gaseous Mn2(C8H19N2)2(NEt2)2 (C8H19N2 has SMILES CC[N-]C(C)(C)CN(C)C) (from the crystal with space group P-1, 2 formula units per primitive cell) was studied in r2SCAN on an unrelaxed geometry taken from a crystal (remark: the crystal's bond lengths may be wrong, to judge by measurements), where its energy of the S = 5 state relative to the broken-symmetry S = 0 state equals 25.0 kJ/mol, its energy of the broken-symmetry S = 1 state relative to the broken-symmetry S = 0 state equals 144.0 kJ/mol, its energy of the S = 4 state relative to the broken-symmetry S = 0 state equals 161 kJ/mol, its energy of the broken-symmetry S = 2 state relative to the broken-symmetry S = 0 state equals 197.0 kJ/mol, its energy of the S = 3 state relative to the broken-symmetry S = 0 state equals 215 kJ/mol and its energy of the S = 0 state relative to the broken-symmetry S = 0 state equals 566 kJ/mol.